Computed values

compound; space group; system; functional; remark; nuclear quadrupole coupling constant C_Q of ⁴⁷Ti [MHz]
anatase TiO2; I41/amd; substitutional Fe impurity at the Ti site, charge -1, spin 5/2, about D2d symmetry, nucleus: Ti with 6 O at 1.87 to 1.99 Å, 3.75 Å from the atom with the most spin, mean of 4 alike; PBEsol on HSE06 geometries; not checked against measurements; -12.5